r²SCAN run on Ge5SSe4 in C2/m finished: formation energy = -0.1 eV per atom
TPSS run on Pb3CdSTe3 in R3m (remark: doubtful: it includes the strain energy of another functional's geometry) finished: formation energy = -0.4 eV per atom
r²SCAN run on CdGa4As4S in R3m finished: formation energy = -0.5 eV per atom
PET-MAD-S 1.6 (machine-learned potential) run on Fr4ZnP2 in R-3m finished: formation energy = -0.4 eV per atom
DFT-LDA run on CaYNi2 in P4/mmm (remark: doubtful: it includes the strain energy of another functional's geometry) finished: formation energy = -0.2 eV per atom
r²SCAN run on Ag3BiSe4 in P-43m finished: formation energy = -0.1 eV per atom
r²SCAN+D4 run on Fr6O2IBr in P-6m2 (remark: doubtful: it includes the strain energy of another functional's geometry) finished: formation energy = -1.5 eV per atom
PET-MAD-S 1.6 (machine-learned potential) run on Ba2Cd3AuGe4 in C222 finished: formation energy = -0.5 eV per atom
r²SCAN+D3(BJ)-ATM run on In2Ti2O7 in C2/m finished: formation energy = -2.6 eV per atom
MS-B86bl run on SrYPb4 in I-4m2 finished: formation energy = -0.3 eV per atom
r²SCAN run on CsMg2Zn2As3 in Pmmm finished: formation energy = -0.6 eV per atom
OFR2 run on CaGa3Al in I4mm finished: formation energy = -0.4 eV per atom